First-principles data

ZrGe2S5Te [Cm] | vdW-DF3-opt1 | ΔH_mix relative to Ge3S5Te (P31m) and Zr3S5Te (P31m): 53.22 meV per atom
AlB2As3 [Imm2] | PET-OMAD-S (machine-learned potential) | cell volume per atom: 16.3 Å^3/atom